When a nanosheet of hexagonal LaHBr2 (P63/mmc, no. 194) (3 layers) is calculated with EV93, the electron affinity χ is 3.0 eV.
When an I atom occupying a S lattice site (I_S) (site 4 of 6) in a sheet of Sb3AsS6 (1 in 18) is calculated with r2SCAN meta-GGA (remark: doubtful: it relaxed to a cell whose proportions differ from the given one's by over 8%), the energy of substitution is 0.4 eV.
We ran vdW-DF on the (101) surface plane of tetragonal CuIrMg4 (P4/mmm, no. 123) (9.1 Å film) and found that its calculated bandgap is 0.0 eV.
When a neutral Ir vacancy defect (Vac_Ir) (next to 5 Ir and 7 Rh) in triclinic Rh3Ir2 (P-1, no. 2) (30-atom cell) is calculated with BEEF-vdW, the D(E) averaged from about 0.4 eV below to about 0.4 eV above EF is 1.228 states/eV per atom.
We ran HSE06 hybrid DFT on the (010) surface plane of orthorhombic Au3Sb2 (Ibam, no. 72) (11.3 Å film) and found that its D(E) averaged from about 0.2 eV below to about 0.2 eV above EF is 0.341 states/eV per atom.
When monoclinic Cu2LiNaRb2As2 (Pm, no. 6) is calculated with PET-MAD-S 1.6 (machine-learned potential), the bulk modulus B is 23 GPa.
We ran r2SCAN+rVV10 on monoclinic Ni3IrB2 (C2/m, no. 12) and found that its heat of formation is -0.2 eV atom⁻¹.
We ran SevenNet-l3i5 (machine-learned potential) on tetragonal Pd5MnMg4 (P4/mmm, no. 123) (remark: not the ground state) and found that its volume is 16 Å³/atom.
When rhombohedral SnMgGe2O6 (R3, no. 146) is calculated with HISS, the calculated minimum vertical band gap is 4.763 eV and the harmonic average of the effective mass of holes over crystal directions is 0.906 m0.
We ran r2SCAN meta-GGA on monoclinic Ir2PdSi2 (C2/m, no. 12) and found that its a is 6.977 Å, its unit-cell edge length b is 4.040 Å, its unit-cell parameter c is 5.124 Å, its crystallographic density Dx is 12.58 g/cm^3, its nearest-neighbor distance averaged over all atoms is 2.427 Å and its average bond length from Pd to its 6 closest atoms is 2.569 Å.
When tetragonal FeNi (I41/amd, no. 141) is calculated with HSE12s, the calculated bandgap is 0.0 eV.
We ran HSE06 hybrid DFT on a Ge atom occupying a Si lattice site (Ge_Si) in langasite-type Ba3Ga3Si2NbO14 (1 in 4) and found that its calculated widest band gap in the vicinity of the Fermi level is 5.173 eV and its calculated energy of the lowest unoccupied state relative to the highest occupied state is 5.173 eV.
We ran DFT (PBEsol) on the (10-10) surface of ScGaN2 (R-3m) (4.5 Å film) and found that its electron affinity χ is 3.0 eV.
When monoclinic Hf5S5Se3Te2 (Cm, no. 8) is calculated with r2SCAN+D3(BJ), the heat of formation is -1.6 eV atom⁻¹.
We ran HSE06 hybrid DFT on a F atom occupying an O lattice site (F_O) (site 4 of 4) in triclinic CuK6Si2O8 (P-1, no. 2) (1 in 16) and found that its a is 6.201 Å, its unit-cell edge length b is 6.718 Å, its unit-cell parameter c is 7.765 Å, its mean nearest-neighbor distance dNN of the dopant site is 1.725 Å and its volumetric strain based on volume per atom is 2.231 %.
We ran HSE06 hybrid DFT on the (001) surface plane of cubic InCaF6 (Fm-3m, no. 225) (17.2 Å film) (remark: doubtful: it includes the strain energy of another functional's geometry) and found that its specific surface energy is 0.3 J m-2.
We ran DFT-LDA on rhombohedral Ag3Au2 (R-3m, no. 166) and found that its D(E) averaged from about 0.2 eV below to about 0.2 eV above EF is 0.271 states/eV per atom, its Hill-averaged shear modulus GH is 34.49 GPa, its VRH-averaged elastic modulus E is 96.45 GPa, its elastic tensor component C11 is 216.5 GPa, its elastic tensor component C12 is 137.3 GPa and its elastic tensor component C13 is 119.0 GPa.
When monoclinic In2Ag3Au4 (C2/m, no. 12) is calculated with HSE06 hybrid DFT, the calculated bandgap is 0.0 eV.
We ran DFT (PBEsol) on the (100) surface plane of tetragonal CoTaZrSi2 (I-4m2, no. 119) (3.8 Å film) and found that its workfunction is 4.0 eV.
When a neutral Ta-on-V antisite in Ta2VFe3 (R-3m) (24-atom cell) is calculated with r2SCAN+rVV10 (remark: doubtful), the D(E) averaged from about 0.4 eV below to about 0.4 eV above EF is 0.816 states/eV per atom, the spin polarization near the Fermi level is 13.01 %, the net spin magnetization integrated over the cell is 21.89 Bohr magnetons and the highest spin moment of any atom is 2.248 Bohr magnetons.
We ran vdW-DF2 on Hf4GaAlN2 (P-6m2) and found that its D(E) averaged from about 0.4 eV below to about 0.4 eV above EF is 0.328 states/eV per atom.
We ran BEEF-vdW on a neutral Co vacancy in TiCo (Pnma) (32-atom cell, Co-rich) (remark: doubtful: it includes the strain energy of another functional's geometry) and found that its defect formation energy is 1.6 eV.
When Si substituting for As (7-fold site) in CaAs2 (Pnma) (1 in 16) is calculated with DFT (PBEsol), the calculated energy of the lowest unoccupied state relative to the highest occupied state is 0.000 eV.
We ran r2SCAN meta-GGA on triclinic Al7Ga7O12F2 (P-1, no. 2) (close pair) (remark: doubtful) and found that its E_int of the pair (< 0 for attraction) is -0.118 eV.